Compound; System; Method; Remark; Result
the reaction NH2* → NH* + H* on Mo/Si-terminated tetragonal MoSi2(110); -; optB88-vdW//rev-vdW-DF2; "the same calculation in rev-vdW-DF2 missed its lab check; a much lower path may exist"; activation energy from the adsorbed reactant 1.20 eV
reaction Mo((CH3)3CN)(NH2)* → Mo((CH3)3CN)(NH)* + H* on Mo/N-terminated β-Mo2N(001); -; rev-vdW-DF2; "this method missed its lab check; the program warned about an electronic state"; activation energy from the adsorbed reactant 1.14 eV
reaction CHC* → CH* + C* on Co/Si-terminated CoSi(100) precovered with 12.8 Si per nm²; simulation cell of 1.17 nm² in the surface plane; RPBE//rev-vdW-DF2; the barrier may be too high, as the path starts above the reactants' lowest state; "activation energy from the adsorbed reactant 1.20 eV; transition-state energy relative to that on the clean surface, both referenced to the gas phase -0.38 eV"
surface reaction Rh(cyclo[CCH2CH2CHCHCH2CH2CH])_ads → Rh_ads + cyclo[CCH2CH2CHCHCH2CH2CH]_ads on Rh(211); -; optB88-vdW//rev-vdW-DF2; "the same calculation in rev-vdW-DF2 missed its lab check; DFT didn't follow the whole path; the saddle is mainly another motion than the bond's breaking"; activation energy from the adsorbed reactant 1.53 eV
the reaction SiH3Cl* → SiH3* + Cl* on Si-terminated NbSi2(10-12); -; r2SCAN+rVV10//rev-vdW-DF2; the same calculation in rev-vdW-DF2 missed its lab check; "activation energy from the adsorbed reactant 0.23 eV; saddle-point energy with respect to the gaseous reactant -0.80 eV"
*CH3CCH2 → *CH2CCH2 + *H on t-WSi2(112) (tetragonal phase, Si-terminated); -; rev-vdW-DF2; this method missed its lab check; activation energy from the adsorbed reactant 1.14 eV
the reaction CH2C(N)CH2O* → CH2C(N)CHO* + H* on Cu(111); -; optB88-vdW//rev-vdW-DF2; the same calculation in rev-vdW-DF2 missed its lab check; activation energy from the adsorbed reactant 1.03 eV
the reaction Al(C2H5)I2* → Al(C2H5)I* + I* on Al-terminated θ-CuAl2(001); -; RPBE//rev-vdW-DF2; -; "activation energy from the adsorbed reactant 0.21 eV; saddle-point energy with respect to the gaseous reactant -0.87 eV"